First-principles data

Calculations on the elementary step SiHCl* + * → SiCl* + H* on NiSi2(111) with Si termination with r2SCAN+rVV10//rev-vdW-DF2 (remark: not checked against measurements) yield a reaction energy (each species adsorbed separately) of -0.05 eV.
With r2SCAN+rVV10//rev-vdW-DF2, we obtain for the reaction CH3NCCH2* → CH3NCCH* + H* on Ru(10-11) (remark: not checked against measurements) a reaction energy (each species adsorbed separately) of -0.40 eV.
Calculations on the reaction SiMe3(NHSiMe3) → hmds* + H* (by N-H scission; SiMe3(NHSiMe3) = hexamethyldisilazane) on clean Mo(110) surface (in-plane cell area 1.12 nm²) with optB88-vdW//r2SCAN+rVV10 (remark: not checked against measurements) yield a reaction energy (from the separated reactants to the adsorbed products) of -1.33 eV.
Calculations on the reaction HfCl4 → HfCl3* + Cl* at a full inhibitor layer of (dimethylamino)trimethylsilane (bound by SiMe3(NMe2) + H* → SiC3H9* + C2H7N; 2.5 per nm²), less one molecule per cell, on amorphous HfO2 with 6.7 OH/nm² (in-plane cell area 1.19 nm²) with HSE06-D3(BJ)//r2SCAN+rVV10 (remark: not checked against measurements; in the adsorbed product the ligand only bridges to the surface; one patch of a glass that a learned potential made) yield a reaction energy (from the separated reactants to the adsorbed products) of -2.44 eV.
Calculations on the reaction acac* → CH3C(O)CHC(CH2)O* + H* on Sc/Si-terminated ScSi(010) (axes c < a < b) (acac: acetylacetonate) with rev-vdW-DF2 (remark: not checked against measurements; the program warned about an electronic state) yield a reaction energy (each species adsorbed separately) of -0.48 eV.
With r2SCAN+rVV10//rev-vdW-DF2, we obtain for the W(110)-mediated dissociation WO(N(CH3)2)_ad → W(N(CH3)2)_ad + O_ad (remark: this method puts whole depositions too far uphill) a reaction energy (each species adsorbed separately) of 0.36 eV.
Calculations on the reaction Mo(OH)* + H* → Mo* + H2O* on Si-terminated hexagonal MoSi2(10-11) with r2SCAN+rVV10//rev-vdW-DF2 (remark: this method puts whole depositions too far uphill) yield a reaction energy (each species adsorbed separately) of 1.85 eV.
With optB88-vdW//rev-vdW-DF2, we obtain for the reaction Ti(N(CH3)2)2Cl* → Ti(N(CH3)2)2* + Cl* on Si-terminated C54-TiSi2(111) (remark: this method puts whole depositions too far uphill) a reaction energy (each species adsorbed separately) of 0.53 eV.
With r2SCAN+rVV10, we obtain for the reaction SiH2(g) → SiH2* (addition to dangling bonds; the Si atom bridges the two sites) at two neighbouring atoms of a step's edge (bare C and bare C) on otherwise H-covered 4H-SiC(0001) with bilayer steps (2.62 nm² cell) (remark: not checked against measurements; a structure isn't fully relaxed) a reaction energy (from the separated reactants to the product) of -4.12 eV.
With rev-vdW-DF2//r2SCAN+rVV10, we obtain for the reaction O-H* + Ti(NMe2)4 → O-Ti(NMe2)3* + HNMe2 (Ti(NMe2)4 = tetrakis(dimethylamido)titanium) at a full inhibitor layer of acetic acid (bound by AcOH + OH* → C2H3O2* + H2O; 3.4 per nm²), less one molecule per cell, on amorphous SiO2 with 4.1 OH/nm² (in-plane cell area 1.45 nm²) (remark: not checked against measurements; one patch of a glass that a learned potential made; the separated products may be too high; the slab has a lower form) a reaction energy (from the separated reactants to the separated products) of -0.85 eV.
With rev-vdW-DF2//r2SCAN+rVV10, we obtain for the reaction O-H* + MoO2Cl2 → O-MoO2Cl* + HCl at a full inhibitor layer of trimethoxy(propyl)silane (bound by Si(nPr)(OMe)3 + H* → SiC5H13O2* + CH4O; 2.0 per nm²) on amorphous TiO2 with 4.1 OH/nm² (in-plane cell area 1.46 nm²) (remark: not checked against measurements; one patch of a glass that a learned potential made) a reaction energy (from the separated reactants to the separated products) of -0.23 eV.
Calculations on the dissociation of adsorbed Ti(CH2) into adsorbed Ti and adsorbed CH2 on the Al-terminated Al3Ti(110) surface with RPBE//rev-vdW-DF2 (remark: this method puts whole depositions too far uphill; the program warned about an electronic state) yield a reaction energy (each species adsorbed separately) of 0.61 eV.